First-principles data

We ran HSE06 on O$_2$/Rh(111) (strain ε = -2%, θ$_O$ = 1/2 ML) and found that its O$_2$ dissociation barrier is 1.2 eV, its adsorption energy of dissociatively adsorbed O$_2$ is -1.09 eV and its work function before O$_2$ adsorption is 6.64 eV.